Computed values

When cubic Si(110) on top of cubic DyNiSb(110) is calculated with r2SCAN+rVV10 with HSE06 band edges (remark: 4f levels left out), the valence-band offset (Si minus DyNiSb) is -0.304 eV and the conduction-band offset (Si minus DyNiSb) is 0.379 eV.

We ran r2SCAN+rVV10 with HSE06 band edges on I4/m XeIF7(001) on Fm-3m SrO(100) and found that its valence-band offset (XeIF$_{7}$ minus SrO) is -2.87 eV and its conduction-band offset (XeIF$_{7}$ minus SrO) is -2.95 eV.

When rhombohedral Cr$_{2}$O$_{3}$(01$\bar{1}$2) on top of SiC(110) (F$\bar{4}$3m) is calculated with r2SCAN+rVV10 with HSE06 band edges, the valence-band offset (Cr$_{2}$O$_{3}$ minus SiC) is -1.55 eV and the conduction-band offset (Cr$_{2}$O$_{3}$ minus SiC) is 0.766 eV.

We ran r2SCAN+rVV10 with HSE06 band edges on F-43m ZnS(110) on Fddd Sc2Se3(001) and found that its valence-band offset (ZnS minus Sc$_{2}$Se$_{3}$) is -0.930 eV and its conduction-band offset (ZnS minus Sc$_{2}$Se$_{3}$) is 1.22 eV.

When P63/mmc InGaO3(11-20) on Fm-3m AgBr(100) is calculated with r2SCAN+rVV10 with HSE06 band edges, the valence-band offset (InGaO$_{3}$ minus AgBr) is -1.26 eV and the conduction-band offset (InGaO$_{3}$ minus AgBr) is 0.0933 eV.

We ran r2SCAN+rVV10 with HSE06 band edges on cubic KI(110) on top of cubic Sc$_{2}$O$_{3}$(110) and found that its valence-band offset (KI minus Sc$_{2}$O$_{3}$) is 0.576 eV and its conduction-band offset (KI minus Sc$_{2}$O$_{3}$) is -0.398 eV.

When orthorhombic As$_{2}$O$_{5}$(110) on top of tetragonal BaAl$_{2}$Te$_{4}$(100), fit 2 is calculated with r2SCAN+rVV10 with HSE06 band edges, the valence-band offset (As$_{2}$O$_{5}$ minus BaAl$_{2}$Te$_{4}$) is -2.24 eV and the conduction-band offset (As$_{2}$O$_{5}$ minus BaAl$_{2}$Te$_{4}$) is -0.459 eV.

When orthorhombic RuSb$_{2}$(110) on top of hexagonal WSe$_{2}$(0001), fit 2 is calculated with r2SCAN+rVV10 with HSE06 band edges, the valence-band offset (RuSb$_{2}$ minus WSe$_{2}$) is 0.239 eV and the conduction-band offset (RuSb$_{2}$ minus WSe$_{2}$) is -0.655 eV.

When I-42d ZnSnP2(110) on Fd-3m Ge(110) is calculated with r2SCAN+rVV10 with HSE06 band edges, the valence-band offset (ZnSnP$_{2}$ minus Ge) is -0.897 eV and the conduction-band offset (ZnSnP$_{2}$ minus Ge) is 0.149 eV.

We ran r2SCAN+rVV10 with HSE06 band edges on P-4m2 InGaP2(100) [zincblende (110)] on Fm-3m NaBr(100) and found that its valence-band offset (InGaP$_{2}$ minus NaBr) is 1.91 eV and its conduction-band offset (InGaP$_{2}$ minus NaBr) is -1.65 eV.

We ran r2SCAN+rVV10 with HSE06 band edges on tetragonal Sr$_{2}$TiO$_{4}$(001) on top of orthorhombic SiS$_{2}$(110), fit 2 and found that its valence-band offset (Sr$_{2}$TiO$_{4}$ minus SiS$_{2}$) is 1.89 eV and its conduction-band offset (Sr$_{2}$TiO$_{4}$ minus SiS$_{2}$) is 1.55 eV.

We ran r2SCAN+rVV10 with HSE06 band edges on tetragonal ZnF$_{2}$(100) on top of cubic Ge(110) and found that its valence-band offset (ZnF$_{2}$ minus Ge) is -4.97 eV and its conduction-band offset (ZnF$_{2}$ minus Ge) is 0.514 eV.

When Pmc21 AlInN2(010) [wurtzite (10-10)] on Fm-3m RbBr(100) is calculated with r2SCAN+rVV10 with HSE06 band edges, the valence-band offset (AlInN$_{2}$ minus RbBr) is 1.75 eV and the conduction-band offset (AlInN$_{2}$ minus RbBr) is -1.09 eV.

We ran r2SCAN+rVV10 with HSE06 band edges on cubic GaP(110) on top of tetragonal NiF$_{2}$(110), fit 2 and found that its valence-band offset (GaP minus NiF$_{2}$) is 3.12 eV and its conduction-band offset (GaP minus NiF$_{2}$) is -0.656 eV.

We ran r2SCAN+rVV10 with HSE06 band edges on monoclinic YTaO$_{4}$(11$\bar{1}$) on top of tetragonal Ca$_{4}$Bi$_{2}$O(001) and found that its valence-band offset (YTaO$_{4}$ minus Ca$_{4}$Bi$_{2}$O) is -4.89 eV and its conduction-band offset (YTaO$_{4}$ minus Ca$_{4}$Bi$_{2}$O) is -0.178 eV.

We ran r2SCAN+rVV10 with HSE06 band edges on tetragonal GeO$_{2}$(100) on top of hexagonal SrCuAs(10$\bar{1}$0) and found that its valence-band offset (GeO$_{2}$ minus SrCuAs) is -4.54 eV and its conduction-band offset (GeO$_{2}$ minus SrCuAs) is -1.31 eV.